Simulation summary

| Crystal | Space group | Functional | CIE L* | Color coordinate a* | b* (CIELAB color) | CIELAB chroma |
|---|---|---|---|---|---|---|
| Rh2IrZn9 | P-1 | r2SCAN meta-GGA | 78 | 0.00 | 4 | 4 |